First-principles data

α-Al$_2$O$_3$ in No. 167, hafnium substituting for aluminum next to a native oxygen interstitial, charge +2, spin 1/2, about C1 symmetry, nucleus: O with 1 O at 1.35 Å and 3 Al at 1.90 to 2.14 Å, 1.35 Å from the atom with the most spin
functional: DFT-HSE06
¹⁷O HFC principal value A$_{ii}$ (lowest in magnitude): 12.6 MHz
¹⁷O principal hyperfine coupling constant (middle by magnitude): 17.8 MHz
¹⁷O principal hyperfine coupling constant (largest in magnitude): -72.5 MHz
core-polarisation term of the isotropic ¹⁷O HFCC: 20.8 MHz